According to r²SCAN+rVV10, La substituting for Hf at the 180° domain wall on (010) in ferroelectric orthorhombic (Pca2_1) HfO2 (with the tetragonal pattern reversed and the polar layers in register, which is locally Pbca, charge -1, defect at (0, 0, 0) of the non-polar parent's cell, one defect per 106 Å² of wall) has a distance from La to its nearest bonded neighbour at the lowest-energy domain-wall site of 2.23 Å, a Bader charge on La at the lowest-energy domain-wall site of 2.14 e, a shortest lanthanum bond in the energetically preferred domain of 2.22 Å and a QTAIM (Bader) net charge of La in its favored domain of 2.14 e.